First-principles data

Calculations on the (10-11) facet of NiAs-type MnSb with r2SCAN yield a work function of 4.06 eV.
With r2SCAN, we obtain for the (100) surface of Pr3InO [Pm-3m] a surface energy of 0.97 J/m².
With r2SCAN, we obtain for interstitial Br in cubic perovskite SrTaO3 [Pm-3m] (remark: with the framework broken) a binding energy of one added Br atom of -2.41 eV.
With r²SCAN+rVV10, we obtain for ZnYPO [P4/nmm] a formation energy of -2.08 eV per atom.
With r2SCAN, we obtain for the (121) facet of CoLuO3 perovskite [Pnma] (spin-restricted) an ionization energy of 5.68 eV.
Calculations on the (110) facet of Ru5Ta3B2 [P4/mbm] (slab: large) with BEEF-vdW, on RPBE's structures yield an adsorption energy of CO by BEEF-vdW of -3.59 eV.
With r²SCAN+rVV10, we obtain for the (001) surface of Zr2Au3 [P4/nmm] a surface energy of 1.94 J/m².
Calculations on SrTi2Bi2O [P4/mmm] with PBEsol yield a volume of 22.3 Å³ per atom.
When KCr4O8 (I4/m) is measured, the saturation moment per atom is 0.68 μB. With r2SCAN, we obtain for KCr4O8 [I4/m] a largest atomic moment of 1.94 μB, a magnetisation of 0.75 T, a size of the spin polarisation at Fermi level of 100 % and a lead of parallel spins over the best other order of 10 meV per magnetic atom.
With r2SCAN, we obtain for Pd2MgLa2 [P4/mbm] a density of 6.83 g/cm³, an energy above competing phases of -4 meV/atom, a cohesive energy of 4.29 eV/atom and a states at Fermi level of 0.66 per eV per atom.
Calculations on KAsO3 [P-1] with r²SCAN (on a learned potential's structures, which DFT didn't relax again where its forces were small, with any size correction from that potential's own relaxations) (remark: here with no correction for the supercell's size) yield a migration barrier for interstitial H in all three directions of 0.534 eV.
With r²SCAN, against HSE06's band edges, we obtain for a fluorine-for-oxygen substitution (FO) in ordered Ba0.25Sr0.75TiO3 [I4mm] a defect's donor level, below the conduction-band bottom of 0.03 eV and a defect's deepest level, from the nearer band edge of 0.03 eV.
With r2SCAN, we obtain for Be7RuGe8As16 [P1] a density of 5.02 g/cm³, an energy above competing phases of 74 meV/atom and a cohesive energy of 3.61 eV/atom.
With r2SCAN, we obtain for CdHo2Ge2 [P4/mbm] a density of 8.95 g/cm³, an energy above competing phases of -32 meV/atom and a states at Fermi level of 0.28 per eV per atom.
With r²SCAN+rVV10, we obtain for a neutral missing cadmium atom (VCd) in Cd2SrAs2 [P-3m1] (μ_Cd at the Cd-rich limit) a formation energy of 1.82 eV.
With the study of doping limits (r²SCAN+rVV10, against HSE06's band edges), we obtain for Al2BaTe4 [P4/nbm] a n-type doping limit below the conduction-band bottom of -0.13 eV, a p-type doping limit above the valence-band top of 0.11 eV and a higher doping limit of 0.11 eV.
Calculations on the (130) facet of Al4NiBa [Cmcm] (spin-restricted) with r2SCAN yield a work function of 3.19 eV.
With r2SCAN, we obtain for Cu2Sn [P4/nmm] a bulk modulus of 105 GPa.
With the study of a defect in DD-RSH-CAM (with r²SCAN's lattice and size correction), we obtain for carbon in an interstitial position (C(i)) in In2BaO4 [P2_1/c] a defect's donor level by DD-RSH-CAM, below the conduction-band bottom of 0.12 eV, a defect's acceptor level by DD-RSH-CAM, above the valence-band top of 3.79 eV and a defect's deepest level by DD-RSH-CAM, from the nearer band edge of 0.77 eV.
With r2SCAN, we obtain for Sc4Sb3 [I-43d] a shear modulus of 40 GPa and a Young's modulus of 102 GPa.
Calculations on U2C2Se [P-3m1] with r²SCAN+rVV10 yield a volume of 17.8 Å³ per atom.
Calculations on Fe3CrAs4 [Pm] with r2SCAN yield a magnetic moment of 0.00 μB per atom.
With HSE06, we obtain for PdCu8Sr15O24 [C2] a volume of 14.3 Å³ per atom.
Calculations on the (131) facet of CoZrPa [Fddd] (spin-restricted) with r2SCAN yield a surface energy of 1.81 J/m².